Computed values

RPBE predicts that Pd_3 on clean tetragonal W2N(001) (β-Mo2N structure) (most stable structure located, not reacted with the substrate) (remark: the same calculation in r2SCAN+rVV10 missed its lab check; rests on an intact structure that is metastable against reacting with the surface; this method wrongly makes the bulk metal magnetic; the surface is metastable, as it has a lower form) has an energy per atom relative to the bulk metal of -0.29 eV.
r2SCAN+rVV10 predicts that a supported Cu_5 cluster on bare α-MoO3(010) (most stable structure located, not reacted with the substrate) (remark: this method missed its lab check; an atom lies within the surface) has an energy per atom relative to the bulk metal of 1.10 eV, a binding energy per atom relative to free atoms (positive = bound) of 3.04 eV and an energy cost of dividing into two surface-bound clusters with 3 and 2 atoms of -0.31 eV.
r2SCAN+rVV10 gives Mo3 supported on (2×1)-reconstructed Si0.5Ge0.5(100) with a single H bonded to each atom of every surface dimer (putative ground state, reactive adsorption included) (remark: this method missed its lab check; an atom lies within the surface; it reacts with the surface, and a lower structure may well be missing) an energy per atom relative to the bulk metal of 2.13 eV and a binding energy per atom relative to free atoms (positive = bound) of 3.86 eV.
rev-vdW-DF2 predicts that a 2-atom Mo nanocluster on the Si(100)-(2×1) surface whose dimer atoms are each terminated by one F (putative ground state, reactive adsorption included) (remark: the same calculation in r2SCAN+rVV10 missed its lab check; an atom lies within the surface; it reacts with the surface, and a lower structure may well be missing) has an energy per atom relative to the bulk metal of 2.35 eV and a binding energy per atom relative to free atoms (positive = bound) of 4.41 eV.
GGA-PBEsol gives Mo_2 adsorbed on TMS-functionalized α-cristobalite SiO2(101) (2.4 O-TMS and 2.4 OH groups per nm²) (most stable structure located, not reacted with the substrate) (remark: the same calculation in r2SCAN+rVV10 missed its lab check; may include a change of the surface itself; an atom lies within the surface; rests on an intact structure that is metastable against reacting with the surface) an energy per atom relative to the bulk metal of 4.42 eV and a binding energy per atom relative to free atoms (positive = bound) of 2.69 eV.
GGA-PBEsol predicts that Rh_6 cluster adsorbed on Ti(0001) (most stable structure located, not reacted with the substrate) (remark: the same calculation in r2SCAN+rVV10 missed its lab check; a larger cell may hold a lower, longer shape; the program warned about an electronic state; the slab's magnetism may be an artefact) has an energy per atom relative to the bulk metal of -0.94 eV, a binding energy per atom relative to free atoms (positive = bound) of 7.61 eV, an energy cost of dividing into two surface-bound clusters with 4 and 2 atoms of 0.00 eV and an energy cost of dividing into two surface-bound clusters with 3 and 3 atoms of -0.01 eV.
RPBE gives a 6-atom Pd cluster on W(110) (lowest form found, unreacted with the surface) (remark: the same calculation in r2SCAN+rVV10 missed its lab check; this method wrongly makes the bulk metal magnetic) an energy per atom relative to the bulk metal of -0.92 eV.
r2SCAN+rVV10 predicts that Ir_5/IrO2(110) (clean surface) (most stable structure located, not reacted with the substrate) (remark: this method missed its lab check; the thin slab distorts) has an energy per atom relative to the bulk metal of 1.46 eV, a binding energy per atom relative to free atoms (positive = bound) of 6.12 eV and an energy cost of dividing into two surface-bound clusters with 3 and 2 atoms of 3.09 eV.